Within r2SCAN, GB diffusion of Ir in the Σ5 (310)[001] symmetric tilt GB of fcc Rh (remark: this method missed its lab check) is found to have a ΔE_sub of Ir relative to the most stable Ir state there of 0.00 eV and an Ir interstitial(cy) energy relative to the Ir ground-state configuration there of 1.12 eV.